Simulation summary

## decomposition of adsorbed Ru(PF3)4 to adsorbed Ru(PF3)3 and adsorbed PF3 on Al/Ru-terminated RuAl(110)
rev-vdW-DF2 results
Ru-P separation at the saddle point for the dissociating bond: 2.91 Å
imaginary frequency of the transition state (magnitude, rigid slab): 59 cm^-1
q_Bader(ads) at the TS: -0.71 e
ΔZPE‡ (forward): 0.01 eV